Computed values

| formula | symmetry | theory | volume [Å³/atom] |
|---|---|---|---|
| CaCu<sub>3</sub>O<sub>4</sub> (calcium copper oxide) | Pm-3n, No. 223 | hybrid DFT (HSE06) | 10.8 |
| NbMoO<sub>2</sub> (niobium molybdenum oxide) | P2<sub>1</sub>/c, No. 14 | DFT (r2SCAN) | 12.6 |
| cubic spinel In<sub>2</sub>O<sub>4</sub>Zn | - | DFT (r2SCAN) | 12.7 |
| Fe-Co-Al compound FeCo<sub>2</sub>Al<sub>3</sub> | P4/mmm, No. 123 | DFT (r2SCAN) | 11.8 |
| MgAl<sub>2</sub>Se<sub>4</sub> (magnesium aluminum selenide) | P2, No. 3 | r2SCAN+rVV10 | 23.4 |
| BaNi<sub>2</sub>HfO<sub>6</sub> (barium nickel hafnium oxide) | C2, No. 5 | r2SCAN+U | 14.5 |
| BaTi<sub>2</sub>O<sub>4</sub> (barium titanium oxide) | Pmma, No. 51 | r2SCAN+U | 14.6 |
| Fe<sub>3</sub>Ni<sub>3</sub>Sb<sub>4</sub> (iron nickel antimonide) | P-1, No. 2 | r2SCAN+rVV10 | 15.6 |